Simulation summary

* the reaction Al(C2H5)2(EtCp)* → Al(C2H5)(EtCp)* + C2H5* on Al/Ir-terminated IrAl(110): rev-vdW-DF2 length of the breaking Al-C bond in the transition state 3.53 Å, ν_imag of the transition state (magnitude, slab frozen) 45 cm⁻¹, net Bader charge of the adsorbate at the transition state -0.08 e, ZPE(TS) − ZPE(reactant state) -0.08 eV